Computed values

We ran PET-OMat-S (machine-learned potential) on monoclinic P3SbSn2Sr4 [No. 8] and found that its K_0 is 37 GPa.